[PBEsol] RuNi3 (Pmmn), (100) surface, 8.2 Å film: surface energy γ = 2.35 J/m²
[PET-MAD-S 1.6 (machine-learned potential)] CdCu2(1 1 0) surface (#139), d_slab = 4.4 Å: surface energy γ = 1.14 J/m²
[rigid-ion Morse (force field)] ordered Mg0.5Zn0.5O(0 1 0) surface (#59), d_slab = 8.5 Å: surface energy γ = 1.06 J/m²
[SevenNet-0 (machine-learned potential)] CrSi2(1 1 0) surface (#139), d_slab = 6.5 Å: surface energy γ = 1.77 J/m²
[PBE] TiO2-II(1 0 0) surface (#60), d_slab = 4.6 Å: surface energy γ = 0.99 J/m²; vs observed: TiO2 (rutile, P42/mnm): mean surface energy = 2.2 J/m² (surface enthalpy)
[PW91] CdHgSTe (P3m1), (11-20) surface, 4.4 Å film (remark: doubtful: it includes the strain energy of another functional's geometry): surface energy γ = 0.09 J/m²
[PBE] Ni2AuSn(0 0 1) surface (#63), d_slab = 8.6 Å (remark: doubtful: it includes the strain energy of another functional's geometry): surface energy γ = 0.90 J/m²
[PBE] hexagonal InN(10-10) surface, d_slab = 15.3 Å (remark: doubtful: it includes the strain energy of another functional's geometry): surface energy γ = 1.30 J/m²
[PET-OMat-S (machine-learned potential)] BaCuCoAs2(1 0 0) surface (#119), d_slab = 6.2 Å: surface energy γ = 0.62 J/m²
[WC] ordered Na0.75Li0.25I(10-10) surface (#166), d_slab = 5.2 Å (remark: doubtful: it includes the strain energy of another functional's geometry): surface energy γ = 0.22 J/m²
[SevenNet-0 (machine-learned potential)] AgCuS (Cmcm), (100) surface, 5.8 Å film: surface energy γ = 0.21 J/m²
[LDA] BaAg2TiS4(0 1 0) surface (#23), d_slab = 10.5 Å: surface energy γ = 0.36 J/m²
[PET-MAD-S 1.6 (machine-learned potential)] B2 TiZn(1 1 0) surface, d_slab = 8.8 Å: surface energy γ = 2.02 J/m²
[r2SCAN] fluorite CdF2 (Fm-3m), (111) surface, 12.5 Å film: surface energy γ = 0.48 J/m²
[PET-OMat-S (machine-learned potential)] RuCoSi2(1 0 0) surface (#4), d_slab = 9.1 Å: surface energy γ = 2.40 J/m²
[PBE+rVV10L] PdSe2(0 0 1) surface (#205), d_slab = 12.5 Å (remark: doubtful: it includes the strain energy of another functional's geometry): surface energy γ = 0.47 J/m²
[PBEsol+D3(BJ)] In3AsSb2(11-20) surface (#164), d_slab = 8.2 Å (remark: doubtful: it includes the strain energy of another functional's geometry): surface energy γ = 0.93 J/m²
[MACE-MPA-0 (machine-learned potential)] TaNiSi2(1 0 0) surface (#31), d_slab = 6.1 Å: surface energy γ = 1.47 J/m²
[LDA] LaMn2Ge2(1 0 1) surface (#139), d_slab = 11.4 Å (remark: doubtful: it includes the strain energy of another functional's geometry): surface energy γ = 1.76 J/m²
[r2SCAN+rVV10] C40 TaGe2(0001) surface, d_slab = 9.0 Å (remark: doubtful: it includes the strain energy of another functional's geometry): surface energy γ = 2.14 J/m²
[PBE] ordered Hf0.5Zr0.5N(11-20) surface (#187), d_slab = 7.9 Å (remark: doubtful: it includes the strain energy of another functional's geometry): surface energy γ = 2.53 J/m²
[SevenNet-0 (machine-learned potential)] Hg2ZnSTe2 (Imm2), (010) surface, 4.4 Å film: surface energy γ = 0.06 J/m²
[MACE-MPA-0 (machine-learned potential)] Si3C2Ge (I-4m2), (100) surface, 8.2 Å film: surface energy γ = 1.50 J/m²
[PET-OMAD-S (machine-learned potential)] CuPt-ordered Ga0.5Al0.5As(11-20) surface, d_slab = 10.1 Å: surface energy γ = 0.71 J/m²